monoclinic HfO2 (P21/c), interstitial Mo, charge +1, spin 1/2, about C1 symmetry, nucleus: Hf with 7 O at 2.04 to 2.26 Å, 4.93 Å from the atom with the most spin by PBEsol on HSE06 geometries (remark: hardly checked against measurements for such a metal; the isotropic part lacks core polarization) → ¹⁷⁷Hf Fermi contact hyperfine interaction 18.2 MHz, ¹⁷⁷Hf anisotropic hyperfine parameter b (A∥ = a + 2b) 1.11 MHz